Simulation summary

Mg$_2$Cd$_8$S$_6$Te$_3$Se (space group Pm, monoclinic) by revM06 (remark: doubtful: it includes the strain energy of another functional's geometry) → energy relative to the composition-weighted average of MgCd$_4$S$_3$Se$_2$ and MgCd$_4$S$_3$Te$_2$ in their R3m forms 5.121 meV/atom
Mg$_2$Cd$_8$S$_6$TeSe$_3$ (space group Pm, monoclinic) by revM06 (remark: doubtful: it includes the strain energy of another functional's geometry) → energy relative to the composition-weighted average of MgCd$_4$S$_3$Se$_2$ and MgCd$_4$S$_3$Te$_2$ in their R3m forms 4.544 meV/atom